NbCoSi (Pnma, orthorhombic) | r2SCAN | mean atoms-in-molecules (AIM) charge on Nb: 1.18 e | mean atoms-in-molecules (AIM) charge on Co: -0.65 e | mean atoms-in-molecules (AIM) charge on Si: -0.53 e
Na$_2$Cm$_2$Ti$_3$O$_{10}$ (I4/mmm, tetragonal) | r2SCAN | total magnetic moment: 0.00 μB per formula unit
RbNpS$_2$ (R$\bar{3}$m, rhombohedral) | r²SCAN+rVV10 | size of the spin moment per neptunium atom with spin-orbit interaction included: 3.53 Bohr magnetons | net spin moment with SOC: 3.88 μB per formula unit
Ba2(H2PO3)2(C2O4) (C2/c) | r²SCAN+rVV10 | dE_g/dP: -14.5 meV/GPa | computed V(dE_g/dV): 0.75 eV | computed volume deformation potential of the minimum direct band gap: 0.50 eV | bulk modulus (K): 51.5 GPa
CaCeInCl6 (P-31c) | r²SCAN+U | site-resolved magnetic moment (Ce): 0.99 Bohr magnetons
zinc diazide (C2, monoclinic) | r2SCAN | dE_g/dP: -125 meV/GPa | computed V(dE_g/dV): 2.53 eV | computed volume deformation potential of the minimum direct band gap: 2.73 eV | bulk modulus (K): 20.3 GPa
Tb$_3$WB$_7$ (Cmcm, orthorhombic) | r2SCAN (remark: metallic, and in good metals electrons carry most of the heat) | ratio of bulk to shear moduli (K/G): 1.16 | longitudinal wave velocity: 6.42 km s⁻¹ | transverse elastic wave velocity v$_t$: 4.07 km s⁻¹ | average sound velocity: 4.47 km s⁻¹ | θ$_{Debye}$: 581 K | lower limit of lattice thermal conductivity: 1.5 W/m·K
BaNi(SO$_4$)$_2$ (C2/m, monoclinic) | HSE06 | largest sphere-integrated Ni moment magnitude: 1.75 Bohr magnetons